DFT results

DD-RSH-CAM with spin-orbit coupling gives MgSe3Zn2 [Imm2, orthorhombic] a calculated DD-RSH-CAM minimum direct gap minus fundamental gap of 0.00 eV.
DD-RSH-CAM with spin-orbit coupling gives LiGaS2 [Pna21] a calculated DD-RSH-CAM minimum direct gap minus fundamental gap of 0.00 eV.
DD-RSH-CAM with spin-orbit coupling gives Ba4F6O [P42/nmc, tetragonal] a calculated DD-RSH-CAM minimum direct gap minus fundamental gap of 0.00 eV.
DD-RSH-CAM with spin-orbit coupling predicts that GeNa3O12Si3Ta [Ia-3, cubic] has a calculated DD-RSH-CAM minimum direct gap minus fundamental gap of 0.00 eV.
DD-RSH-CAM predicts that pyrophyllite dehydroxylate (Al2O11Si4) has a calculated DD-RSH-CAM minimum direct gap minus fundamental gap of 0.00 eV.
DD-RSH-CAM with spin-orbit coupling gives HfMg2O4 [C2/m, monoclinic] a calculated DD-RSH-CAM minimum direct gap minus fundamental gap of 0.00 eV.
DD-RSH-CAM with spin-orbit coupling predicts that PbZrO4 [P2/c] has a calculated DD-RSH-CAM minimum direct gap minus fundamental gap of 0.24 eV.
DD-RSH-CAM with spin-orbit coupling predicts that YSbO4 [P21/c] has a calculated DD-RSH-CAM minimum direct gap minus fundamental gap of 0.11 eV.
DD-RSH-CAM with spin-orbit coupling predicts that N6WZr3 [Cmc21, orthorhombic] has a calculated DD-RSH-CAM minimum direct gap minus fundamental gap of 0.34 eV.
DD-RSH-CAM with spin-orbit coupling gives orthorhombic zinc germanium nitride [Pna21, orthorhombic] a calculated DD-RSH-CAM minimum direct gap minus fundamental gap of 0.00 eV.
DD-RSH-CAM with spin-orbit coupling predicts that Ca2O4Zr [Pbam, orthorhombic] has a calculated DD-RSH-CAM minimum direct gap minus fundamental gap of 0.00 eV.
DD-RSH-CAM with spin-orbit coupling predicts that Li2CdSnS4 [Pmn21] has a calculated DD-RSH-CAM minimum direct gap minus fundamental gap of 0.00 eV.
DD-RSH-CAM with spin-orbit coupling predicts that BBaS3 [P1, triclinic] has a calculated DD-RSH-CAM minimum direct gap minus fundamental gap of 0.03 eV.
DD-RSH-CAM with spin-orbit coupling predicts that Hg2SnS4 [I-42m] has a calculated DD-RSH-CAM minimum direct gap minus fundamental gap of 0.00 eV.
DD-RSH-CAM with spin-orbit coupling predicts that tetragonal sodium tantalum oxide [P4/mbm, tetragonal] has a calculated DD-RSH-CAM minimum direct gap minus fundamental gap of 0.56 eV.
DD-RSH-CAM with spin-orbit coupling gives Bi3O7V [P-1, triclinic] a calculated DD-RSH-CAM minimum direct gap minus fundamental gap of 0.02 eV.
DD-RSH-CAM with spin-orbit coupling predicts that Mg2S2SeZn [Cmc21, orthorhombic] has a calculated DD-RSH-CAM minimum direct gap minus fundamental gap of 0.00 eV.
DD-RSH-CAM with spin-orbit coupling gives Mg3CdS4 [P-43m] a calculated DD-RSH-CAM minimum direct gap minus fundamental gap of 0.00 eV.
DD-RSH-CAM with spin-orbit coupling predicts that B2GaO6Sc [R-3, rhombohedral] has a calculated DD-RSH-CAM minimum direct gap minus fundamental gap of 0.23 eV.
DD-RSH-CAM with spin-orbit coupling gives CuCd2GaTe4 [I-4] a calculated DD-RSH-CAM minimum direct gap minus fundamental gap of 0.00 eV.
DD-RSH-CAM with spin-orbit coupling gives ordered Mg0.25Hg0.25Cd0.5S [I-42m, tetragonal] a calculated DD-RSH-CAM minimum direct gap minus fundamental gap of 0.00 eV.
DD-RSH-CAM with spin-orbit coupling gives Ca6N3I2Cl [P-3m1] a calculated DD-RSH-CAM minimum direct gap minus fundamental gap of 0.00 eV.
DD-RSH-CAM with spin-orbit coupling predicts that orthorhombic AIS has a calculated DD-RSH-CAM minimum direct gap minus fundamental gap of 0.00 eV.
DD-RSH-CAM with spin-orbit coupling gives spinel Sn3N4 [Fd-3m] a calculated DD-RSH-CAM minimum direct gap minus fundamental gap of 0.00 eV.
DD-RSH-CAM with spin-orbit coupling gives chalcopyrite CuGaS2 [I-42d] a calculated DD-RSH-CAM minimum direct gap minus fundamental gap of 0.00 eV.
DD-RSH-CAM with spin-orbit coupling predicts that lanthanum vanadate [I41/a, tetragonal] has a calculated DD-RSH-CAM minimum direct gap minus fundamental gap of 0.14 eV.
DD-RSH-CAM with spin-orbit coupling predicts that CuBeGaSe3 [Cm] has a calculated DD-RSH-CAM minimum direct gap minus fundamental gap of 0.00 eV.
DD-RSH-CAM with spin-orbit coupling predicts that ordered CdSn0.5Ge0.5P2 [I-4, tetragonal] has a calculated DD-RSH-CAM minimum direct gap minus fundamental gap of 0.00 eV.
DD-RSH-CAM with spin-orbit coupling gives InScTe3 [Pnma, orthorhombic] a calculated DD-RSH-CAM minimum direct gap minus fundamental gap of 0.32 eV.
DD-RSH-CAM with spin-orbit coupling gives Ca2O8Zr3 [C2/m, monoclinic] a calculated DD-RSH-CAM minimum direct gap minus fundamental gap of 0.11 eV.
DD-RSH-CAM with spin-orbit coupling gives half-Heusler PtSnTi [F-43m, cubic] a calculated DD-RSH-CAM minimum direct gap minus fundamental gap of 0.88 eV.
DD-RSH-CAM predicts that beryllium phosphorus nitride [Fd-3m, cubic] has a calculated DD-RSH-CAM minimum direct gap minus fundamental gap of 0.17 eV.